DFT results

Crystal; Space group; Case; Functional; Remark; Result
ordered W0.25Mo0.75; Pm-3n, cubic; H(i)⁰, supercell size: 32 atoms, chemical potential limit: W-rich; DFT-HSE06; doubtful: it includes the strain energy of another functional's geometry; formation energy E_f 0.20 eV
CaGa3Pt4Sr2; C222, orthorhombic; Ni(Pt) (site 3 of 3), 1/12 substitution; DFT-r2SCAN; -; mean density of states in a window of roughly ±0.4 eV centred on EF 0.474 states/eV per atom
Al5InP3Sb3; P3m1, trigonal; P(Al)⁰ (site 4 of 5), 48-atom supercell, referenced to the pure elements; PET-OMat-S (machine-learned potential); -; formation energy E_f 1.71 eV
Cd2SnO4; C2/m; -; DFT (LDA); -; frequency of the lowest Γ-point optical mode (negative values denote imaginary frequencies) 68.85 cm-1
NbRh; P4/mmm, tetragonal; -; rev-vdW-DF2; -; mean density of states in a window of roughly ±0.4 eV centred on EF 0.864 states/eV per atom
FeIr2Mg; P4/mmm, tetragonal; v(Ir)⁰, 32-atom supercell, referenced to the pure elements; MS-B86bl; doubtful: it includes the strain energy of another functional's geometry; formation energy E_f 1.91 eV
As3K2Mo3; P-6m2, hexagonal; Ge(As) (site 1 of 2), 1/12 substitution; DFT (LDA); doubtful: it includes the strain energy of another functional's geometry; substitutional energy 1.12 eV
Al6CoCu2Ru; P3m1, trigonal; (11-20) surface plane, thickness t = 6.1 Å; DFT-r2SCAN; -; mean density of states in a window of roughly ±0.2 eV centred on EF 0.534 states/eV per atom
CGeSi6; Amm2, orthorhombic; Sb(Ge), 1/4 substitution; DFT-r2SCAN; -; "a-axis lattice constant 3.707 Å; b 7.452 Å; c 10.42 Å; ⟨dNN⟩ (dopant site, 4-fold coordination) 2.499 Å; ΔV_atom/V_atom 1.599 %"
CuPt-ordered In2PAs; R3m; (11-20) surface, 6.3 Å film; WC; -; ionisation energy 5.00 eV
Ti6IrGe2; P-62m; neutral Ge vacancy, 27-atom cell; PBEsol+DMFT; -; "largest screened d-shell local moment in the paramagnetic phase 0.252 μB; highest instantaneous on-site magnetic moment of the d electrons 1.679 μB"
CaPdAu; C2/m; neutral Pd vacancy, 36-atom cell, from the pure elements; r2SCAN+D3(BJ); doubtful: it includes the strain energy of another functional's geometry; formation energy E_f 1.90 eV